Simulation summary

Within r²SCAN on HSE06 geometries, a pair made of an yttrium substitutional on aluminum and a zinc substitutional on aluminum in wurtzite aluminium nitride in P6_3mc, no. 186 (charge +1, spin 1, about C1 symmetry, nucleus: Al with 4 N at 1.87 to 1.91 Å, 4.61 Å from the atom with the most spin) (remark: the isotropic part lacks core polarization) is found to have an isotropic ²⁷Al hyperfine coupling a of -10.6 MHz and an axial ²⁷Al hyperfine coupling b (A∥ = a + 2b) of 0.40 MHz.